Crystal	Space group	System	Method	Remark	Result
clean p(2×2)-reconstructed Si(100) surface with asymmetric (buckled) dimers after uptake of 16.9 F atoms/nm²	-	A = 1.18 nm² per surface cell	RPBE//r2SCAN+rVV10	a rebuilt layer, which a real surface needn't reach; r2SCAN+rVV10 missed its lab check on level shifts	shift of the vacuum level from the unmodified surface (against the potential deep in the slab) 1.21 eV
AlN(10-10), with one NH2 on each top Al and one H on each top N	-	band of the N-C stretch of CH3 bonded to N (mixed with the N-C stretch of CH2 bonded to C and N; skeletal bend at Hf bonded to five N; the highest in wavenumber of 3 such; one mode per cell) at the reacting site after the step N-H* + Hf(NEtMe)4 → N-Hf(NEtMe)3* + HNEtMe, 0.9 nm² cell	DFT-PBEsol	the product may have lower forms	harmonic wavenumber 1141 cm-1
vacuum-separated ZrO2 (111) slab containing 5 cation planes and constructed from the non-centrosymmetric orthorhombic structure (space group Pca2_1)	-	polar axis ∥ c, double-sided NH3 adsorption at 1 per 46 Å² per face	r2SCAN+rVV10	not checked against measurements; sensitive to the arrangement of H; the k-mesh can miss a band edge	electron affinity (from the bulk band edge, polarization's positive face) 0.95 eV; electron affinity (from the bulk band edge, polarization's negative face) 2.37 eV
amorphous In-Ga-Zn oxide (In:Ga:Zn = 1:2:1)	-	O atom (neighbours Zn at 1.97 Å (which has 4 O), Ga at 1.99 Å (3 O), In at 2.11 Å (6 O), In at 2.43 Å (6 O); 3.01 Å from the defect) at an O vacancy (charge +1; the missing O was bonded to 3 Ga; nearest metals Ga at 1.7 Å, Ga at 2.7 Å, Ga at 3.2 Å, Zn at 3.3 Å and Zn at 3.4 Å)	HSE06 on r2SCAN geometries	not checked against measurements; a learned potential made the glass; this form is never the stable one in HSE06	isotropic ¹⁷O hyperfine coupling -95.0 MHz; principal ¹⁷O hyperfine value (smallest in size) -86.0 MHz; principal ¹⁷O hyperfine value (middle in size) -86.0 MHz; principal ¹⁷O hyperfine value (largest in size) -112 MHz
amorphous mixed oxide of indium, gallium and zinc in the atomic proportions 5:1:3	-	In atom (neighbours O at 2.09, 2.11, 2.12, 2.13 and 2.32 Å; nearest metal Zn at 2.97 Å; 2.2 Å from the defect) at an O vacancy (charge +1; the missing O was bonded to 2 In, 1 Ga and 1 Zn; nearest metals Ga at 2.1 Å, In at 2.2 Å, In at 2.5 Å, Zn at 2.5 Å and In at 3.5 Å)	HSE06 on r2SCAN geometries	not checked against measurements; a learned potential made the glass; the structure isn't a minimum in HSE06; it may ionize in a larger cell; this method's Ga and In couplings were 30 to 70% too small in two measured radicals; the isotropic part lacks core polarization; this form is never the stable one in HSE06	isotropic ¹¹⁵In hyperfine coupling 442 MHz; principal ¹¹⁵In hyperfine value (smallest in size) 418 MHz; principal ¹¹⁵In hyperfine value (middle in size) 421 MHz; principal ¹¹⁵In hyperfine value (largest in size) 486 MHz
indium monophosphide (InP)	-	silicon-phosphorus pair (Si(In)–P(In)), charge +1, Cs symmetry, local vibrational mode: the highest of 10 found about its light atoms, mainly a stretch of P-Si	DFT (r2SCAN)	the defect has a further local mode, which wasn't calculated; further local modes may be missing	share of the mode's kinetic energy (on the defect's Si) 0.56; share of the mode's kinetic energy (on a P 2.21 Å from the defect's Si) 0.39; share of the mode's kinetic energy (on a P 2.29 Å from the defect's Si) 0.03; angle of the motion from a ⟨111⟩ direction (for the defect's Si) 12 degrees
gas-phase addition of CH3OH to WOF4 to form W(CH3O)(OH)F4	-	-	transition-state theory with Eckart tunneling on CCSD(T)//ωB97X-D3(BJ) (ωB97X-V for some structures)	not checked against measurements; may be far slower at low pressure; its basis overbinds saddles with such heavy atoms, so the barrier is probably too low	log10 of the rate constant in cm³ molecule⁻¹ s⁻¹ (100 °C, high-pressure limit) -21.6; log10 of the rate constant in cm³ molecule⁻¹ s⁻¹ (200 °C, high-pressure limit) -20.2; log10 of the rate constant in cm³ molecule⁻¹ s⁻¹ (300 °C, high-pressure limit) -19.2; log10 of the rate constant in cm³ molecule⁻¹ s⁻¹ (400 °C, high-pressure limit) -18.4
c-indium sesquioxide	-	O vacancy, neutral charge state	DFT (r2SCAN)	a lower structure may have been missed; this charge state may not be the stable one	distance from the vacant site to In (the nearest In) 2.08 Å; distance from the vacant site to In (the 2nd nearest In) 2.20 Å; distance from the vacant site to In (the 3rd nearest In) 2.29 Å; distance from the vacant site to In (the 4th nearest In) 2.31 Å
Cu2O(100) with bridging OH at an areal density of 5.6/nm², standing in for copper's native oxide	-	reaction HfCl4 → HfCl3* + Cl* at a full inhibitor layer of bis(dimethylamino)dimethylsilane (bound by SiMe2(NMe2)2 + H* → SiC4H12N* + C2H7N; 1.4 per nm²), 1.43 nm² surface unit cell, gas-phase pressure of 10 Pa	transition-state theory on r2SCAN+rVV10	not checked against measurements; in the adsorbed product the ligand only bridges to the surface; no saddle was found; the product can fall back, so it assumes a further step that takes 1 s; the products lie above the transition state; with estimated vibrations	log10 of the net rate per site in s⁻¹, ignoring competing reactions (150 °C) -2.5; log10 of the net rate per site in s⁻¹, ignoring competing reactions (250 °C) -1.8; log10 of the net rate per site in s⁻¹, ignoring competing reactions (350 °C) -1.4
gaseous P(CF3)2	-	name: bis(trifluoromethyl)phosphorus	ωB97M-V//ωB97X-D3(BJ)	-	change in the cation's energy on relaxing from the neutral's geometry (the cation is rearranged) -2.14 eV; change in the anion's energy on relaxing from the neutral's geometry -0.25 eV
wurtzite beryllium monoxide	P6_3mc, #186	arsenic substituting for oxygen (As(O)), -1 charge state, 1 × 10²⁰ defects per cm³, excluding phonon scattering by free carriers	PBEsol (partly with r2SCAN force constants) + T-matrix and Boltzmann transport	the same calculation in r2SCAN missed its lab check on dopants that give free carriers; the change in the bonds probably reaches beyond the atoms calculated	mean phonon-defect scattering rate from the mass change alone (3 THz) 3.6 ns⁻¹; mean phonon-defect scattering rate from the mass change alone (4 THz) 19 ns⁻¹; mean phonon-defect scattering rate from the mass change alone (6 THz) 300 ns⁻¹; mean phonon-defect scattering rate from the mass change alone (8 THz) 130 ns⁻¹; mean phonon-defect scattering rate from the mass change alone (12 THz) 56 ns⁻¹; mean phonon-defect scattering rate from the mass change alone (16 THz) 77 ns⁻¹
aqueous conversion of [Ta(C6H6O7)(OH)3(H2O)] (distorted octahedral, singlet, ligand bound by 1 alcohol O and 1 carboxyl O, protonated at carboxyl O ×2) to [Ta(C6H5O7)(OH)2(H2O)] (octahedral, singlet, ligand bound by 1 alcohol O and 2 carboxyl O, protonated at carboxyl O)	-	balanced by liquid water; ligand, in any protonation state: citrate	LC-ωPBE-D3(BJ)/SMD//B3LYP-D4 with no outer waters	not checked against measurements	standard Gibbs energy change at 25 °C 15.5 kJ/mol
adsorbate layer of CO on CoSi2(111) with Si termination	-	lateral cell area: 1.12 nm²	rev-vdW-DF2	the surface itself rearranges; at best metastable in rev-vdW-DF2; a forced packing, past saturation	work function (14.3 per nm²) 5.18 eV; mean Bader charge per adsorbate (14.3 per nm²) -0.78 e
gas-phase dissociative electron attachment e⁻ + MoCl4(NEtMe) → MoCl3(NEtMe)⁻ + Cl	-	-	PBE0-D3(BJ)//ωB97X-D3(BJ)	not checked against measurements	thermochemical threshold energy at 0 K 0.31 eV
C2H4/Cu(111) adsorption system	-	-	rev-vdW-DF2	this method missed its lab check on binding energies	harmonic free energy of adsorption at 10 Pa (200 °C) 0.70 eV; harmonic free energy of adsorption at 10 Pa (300 °C) 0.92 eV; harmonic free energy of adsorption at 10 Pa (400 °C) 1.14 eV
gaseous borazine	-	B atom (bonded to H and 2 N; one of 3 alike), isolated, in vacuum	RPBE ΔSCF on r2SCAN+rVV10 geometries	-	core-level B 1s binding energy (from the vacuum level, calibrated to one measured line) 196.30 eV; core-level B 1s binding-energy shift (relative to B bonded to 3 Cl in gaseous BCl3) -3.68 eV